La1 Pd10 Sr1 in No. 47
functional: DFT-r2SCAN
ρλ product along the least favorable axis: 18.7 ×10⁻¹⁶ Ω m²

Ac2 Fe1 O6 Zn1 in No. 12
functional: r2SCAN+U
ρλ product along the least favorable axis: 52.0 ×10⁻¹⁶ Ω m²
spin polarization P of the electric current: 100 %

Ba2 Te6 Y3 in No. 12
functional: r2SCAN+rVV10
ρλ product along the least favorable axis: 55.3 ×10⁻¹⁶ Ω m²

Ge13 P1 Si17 Zn1 in No. 1
functional: DFT-r2SCAN
ρλ product along the least favorable axis: 87.0 ×10⁻¹⁶ Ω m²